{"compound": "Sr2Ag2In3", "space_group": "C2/m", "method": "r2SCAN meta-GGA", "wavelength of the reflectance dip [nm]": 400, "R at the reflectance dip [%]": 55}